BaMoO3(100) (Pm-3m) deposited on SrNb2O6(011) (P21/c)
functional: r2SCAN+rVV10 with HSE06 band edges
remark: this method failed a lab check: a barrier's change between two metals on one substrate
Φ_Bn: 1.19 eV
Φ_Bp: 3.32 eV

Y3Ge4(001) (Cmcm) deposited on Li2S(111) (Fm-3m)
functional: r2SCAN+rVV10 with HSE06 band edges
remark: this method failed a lab check: a barrier's change between two metals on one substrate
Φ_Bn: 1.06 eV
Φ_Bp: 3.27 eV